DFT results

trigonal NaCoInF6 [#163] by r2SCAN+U => distance to the next valence band of its spin 0.00 eV, distance to the valence top of the other spin 0.86 eV